Simulation summary

At the PBEsol on r2SCAN geometries level, Sb solute in TaN (P-6m2) (rich limits from the elemental reference phases or the onset of spontaneous vacancy formation, neglecting secondary compound phases) (remark: the same calculation in r2SCAN missed its lab check; this route is in doubt) shows an equilibrium activation energy for diffusion by the N vacancy mechanism, relative to its most stable site (Ta-rich limit) of 9.18 eV and an equilibrium activation energy for diffusion by the N vacancy mechanism, relative to its most stable site (N-rich limit) of 17.19 eV. At the PBEsol on r2SCAN geometries level, Os solute in NbN (P-6m2) (rich limits from the elemental reference phases or the onset of spontaneous vacancy formation, neglecting secondary compound phases) (remark: the same calculation in r2SCAN missed its lab check; may not be converged with the cell's size; this route is in doubt) shows an equilibrium activation energy for diffusion by the N vacancy mechanism, relative to its most stable site (Nb-rich limit) of 7.16 eV and an equilibrium activation energy for diffusion by the N vacancy mechanism, relative to its most stable site (N-rich limit) of 15.15 eV.